initially bare Al(110), after adsorbing 6.7 O per nm², 0.90 nm² cell
functional: r2SCAN+rVV10
remark: a rebuilt layer, which a real surface needn't reach; from a provisional projection
mean ICOHP for O-Al pairs where the added O binds to 3 Al: -5.28 eV
mean ICOBI per O–Al bond, added O with 3 Al neighbours: 0.52